Simulation summary

Crystal	Case	Functional	Remark	Result
isolated system of one neutral beryllium atom and one neutral sulfur atom	projectile: S, target: Be at rest, energy: lab frame, scattering: classical, potential: repulsive part, state: lowest found	scalar-relativistic r2SCAN	not checked against measurements	nuclear stopping cross section (at 456 eV) 261 eV Å²; nuclear stopping cross section (at 1367 eV) 370 eV Å²; nuclear stopping cross section (at 4557 eV) 486 eV Å²; nuclear stopping cross section (at 13672 eV) 485 eV Å²
isolated system of one neutral boron atom and one neutral bismuth atom	projectile: B, target: Bi at rest, energy: lab frame, scattering: classical, potential: repulsive part, state: lowest found	scalar-relativistic r2SCAN	not checked against measurements	nuclear stopping cross section (at 105 eV) 28.8 eV Å²; nuclear stopping cross section (at 316 eV) 49.7 eV Å²; nuclear stopping cross section (at 1052 eV) 80.0 eV Å²; nuclear stopping cross section (at 3155 eV) 108 eV Å²
an isolated pair of neutral Na and Cl atoms	lowest electronic state found, classical scattering by the repulsive part of the potential, Na striking Cl at rest, by laboratory energy	scalar-relativistic r2SCAN	not checked against measurements	nuclear stopping cross section (at 165 eV) 204 eV Å²; nuclear stopping cross section (at 495 eV) 328 eV Å²; nuclear stopping cross section (at 1649 eV) 509 eV Å²; nuclear stopping cross section (at 4946 eV) 606 eV Å²
isolated system of one neutral neon atom and one neutral cesium atom	projectile: Cs, target: Ne at rest, energy: lab frame, scattering: classical, potential: repulsive part, state: lowest found	scalar-relativistic r2SCAN	not checked against measurements	nuclear stopping cross section (at 759 eV) 628 eV Å²; nuclear stopping cross section (at 2276 eV) 1120 eV Å²; nuclear stopping cross section (at 7586 eV) 1860 eV Å²
isolated system of one neutral carbon atom and one neutral krypton atom	projectile: C, target: Kr at rest, energy: lab frame, scattering: classical, potential: repulsive part, state: lowest found	scalar-relativistic r2SCAN	not checked against measurements	nuclear stopping cross section (at 114 eV) 64.7 eV Å²; nuclear stopping cross section (at 343 eV) 107 eV Å²; nuclear stopping cross section (at 1143 eV) 158 eV Å²; nuclear stopping cross section (at 3430 eV) 201 eV Å²
an isolated pair of neutral Te and I atoms	lowest electronic state found, classical scattering by the repulsive part of the potential, Te striking I at rest, by laboratory energy	scalar-relativistic r2SCAN	not checked against measurements	nuclear stopping cross section (at 201 eV) 616 eV Å²; nuclear stopping cross section (at 602 eV) 1160 eV Å²; nuclear stopping cross section (at 2005 eV) 2170 eV Å²; nuclear stopping cross section (at 6016 eV) 3450 eV Å²
isolated system of one neutral sulfur atom and one neutral technetium atom	projectile: Tc, target: S at rest, energy: lab frame, scattering: classical, potential: repulsive part, state: lowest found	scalar-relativistic r2SCAN	not checked against measurements	nuclear stopping cross section (at 405 eV) 561 eV Å²; nuclear stopping cross section (at 1216 eV) 1050 eV Å²; nuclear stopping cross section (at 4054 eV) 1790 eV Å²; nuclear stopping cross section (at 12162 eV) 2600 eV Å²
isolated system of one neutral strontium atom and one neutral ruthenium atom	projectile: Sr, target: Ru at rest, energy: lab frame, scattering: classical, potential: repulsive part, state: lowest found	scalar-relativistic r2SCAN	not checked against measurements	nuclear stopping cross section (at 187 eV) 421 eV Å²; nuclear stopping cross section (at 560 eV) 836 eV Å²; nuclear stopping cross section (at 1867 eV) 1580 eV Å²; nuclear stopping cross section (at 5601 eV) 2470 eV Å²